Computed values

Compound	Case	Theory	Remark	Activation energy of the vacancy hop relative to Zr's own (barrier difference less binding) [eV]
Zn_Zr substitutional defect in amorphous Ni<sub>50</sub>Zr<sub>50</sub>	avg. over sites	DFT (r2SCAN)	this method missed its lab check; a learned potential made the glass; only 1 site gave a value; sites were chosen for an easy hop of the host's atom	0.27